Calculated properties

With MACE-MPA-0 (machine-learned potential), we obtain for Ba3TcO6 (C2/m) a lowest optical phonon frequency at Γ (imaginary shown as negative) of 59.96 cm^-1.
With DFT-HSE06, we obtain for the (110) face of Zr2VN2 (C2/m) (16.4 Å film) a near-Fermi-level density of states (DOS, window half-width ≈ 0.2 eV) of 0.354 states/eV per atom.